DFT results

When N_O-H complex near the a-Al2O3/a-In3GaZn2O8 interface (0.1 Å into the amorphous In3GaZn2O8 from interface 1) is calculated with HISS (remark: one site in one model; includes a wider rearrangement of the stack; its depth differs with its charge; the passivant doesn't stay bonded at the defect; not checked against measurements), the binding energy (positive if bound) relative to a free H atom (charge +5 before and after) is 3.84 eV.